Calculated properties

aqueous [Ga(C3H4N2)2(H2O)4]³⁺, octahedral, singlet, ligand bound by 2 ring N, protonated at ring N ×2; ligand, in any protonation state: pyrazole | B3LYP-D4/C-PCM with no outer waters | bond length from Ga to the ligand's ring N 2.001 Å | shortest bond length from Ga to water 2.016 Å | longest bond length from Ga to water 2.044 Å
[Ga(CH3N5)(OH)2(H2O)3]⁺ in aqueous solution, octahedral, singlet, ligand bound by 1 ring N, protonated at ring N; ligand, in any protonation state: 5-aminotetrazolate | B3LYP-D4/C-PCM with no outer waters | bond length from Ga to the ligand's ring N 2.069 Å | shortest bond length from Ga to hydroxide 1.862 Å | longest bond length from Ga to hydroxide 1.880 Å | shortest bond length from Ga to water 2.114 Å | longest bond length from Ga to water 2.205 Å